Formula & Symmetry & Case & lab value & Method & Remark & Result \\
\hline
GaN in the flat-layer P6_3/mmc-type hexagonal structure (planarity imposed), with Mg on 16.7% and Ti on 16.7% of cation sites & - & stress-free, one quasi-random Ga32Mg8Ti8N48 cell & - & LDA & not checked against measurements & lattice parameter a 3.356 Å; lattice constant c 4.465 Å \\
calcium-doped zinc blende ZnO, 50 at.% on the cation sublattice & - & stress-free, one quasi-random Zn24Ca24O48 cell & - & PBEsol & not checked against measurements & lattice parameter a 4.841 Å \\
wurtzite Al0.75Sc0.25N doped with 8.33% La on the cation sites & - & (0001) film at +3% biaxial strain, one quasi-random Al32Sc12La4N48 cell & - & r2SCAN+rVV10 & not checked against measurements & lattice parameter a 3.391 Å; lattice constant c 4.925 Å \\
BaZrO3 perovskite & - & (001) film at 0% biaxial strain, space group I4/mcm, pseudocubic axes a ≤ b & - & r2SCAN+rVV10 & not checked against measurements; its symmetry isn't settled & lattice parameter a 4.194 Å; cell parameter along the b axis 4.194 Å; lattice parameter c 4.196 Å; formula-unit volume 73.81 Å3; mean metal–anion–metal bridging angle between octahedra 176.8 deg \\
CoBe12 & I4/mmm & - & a = 7.237, c = 4.249 Å (ThMn12 type) & r2SCAN & - & lattice parameter a 7.144 Å; lattice parameter c 4.077 Å \\
NiAs-type NiBi & P63/mmc & - & a = 4.07, c = 5.34 Å (NiAs type, 55 at% Ni) & PBEsol & - & lattice parameter a 4.107 Å; lattice parameter c 5.165 Å \\
polar orthorhombic (Pca21) ZrO2 with La on 6.25% of the cation sites and Nb on 6.25% of the cation sites & - & (001) film at -2% biaxial strain, one quasi-random Zr28La2Nb2O64 cell & - & PBEsol & not checked against measurements & lattice parameter a 5.172 Å; unit-cell edge b 4.985 Å; lattice constant c 5.180 Å \\
wurtzite AlN doped with 33.3% Gd on the cation sites & - & (0001) film at +1% biaxial strain, one quasi-random Al32Gd16N48 cell & - & r2SCAN+rVV10 & not checked against measurements & lattice parameter a 3.383 Å; lattice constant c 5.184 Å \\